First-principles data

crystal & space group & theory & result \\
\hline
ordered Cs$_{0.5}$K$_{0.5}$Au & Amm2 & r²SCAN & NN Au–Au separation 2.90 Å; minimum K–Au interatomic distance 3.39 Å; minimum Cs–Au interatomic distance 3.58 Å \\
MgCu2Au2 & C2/m & r²SCAN & mean Mg Bader volume 5.4 Å^3; mean Cu Bader volume 13.5 Å^3; mean Au Bader volume 21.5 Å^3 \\
BaPdH$_2$Cl$_8$ & P$\bar{1}$ & r2SCAN+rVV10 & m* of holes at 10° from the a-axis 3.1 mₑ; hole eff. mass (4° from c) 12 mₑ \\
YMg$_{30}$VO$_{32}$ & P4/mmm & r2SCAN+U & volume 9.7 A^3/atom \\